First-principles data

We ran DFT (r2SCAN) on F on O's site in amorphous Ga-Zn oxide (Ga:Zn = 1:2) (charge -1, as a fluoride ion, with two electrons trapped near it, with F bonded to Ga at 1.87 Å, Zn at 2.16 Å, Zn at 2.28 Å) (remark: a learned potential made the glass) and found that its highest harmonic frequency from a partial Hessian of the defect atoms only is 452 cm⁻¹ and its net Bader charge of that fluorine atom is -0.81 e.